Computed values

crystal & space group & system & method & remark & substitution energy [eV] \\
\hline
CoFe$_2$Ni & No. 25 & aluminum atom occupying a nickel lattice site (Al$_{Ni}$) (next to 3 Co, 8 Fe and 1 Ni), 1 out of 6 & DFT (PBEsol) & doubtful & -0.8 \\
ordered Hf$_{0.5}$Ti$_{0.5}$S$_2$ & No. 7 & chlorine atom occupying a sulfur lattice site (Cl$_{S}$) (site 4 of 4), 1 out of 16 & LAK & doubtful: it includes the strain energy of another functional's geometry & -0.7 \\